Calculated properties

Calculations on CdS in P6₃mc (wurtzite structure, in shear on (0001) along [2-1-10], other stresses relaxed) with RPBE (remark: not checked against measurements) yield an engineering shear strain at the peak stress of 31.5 %.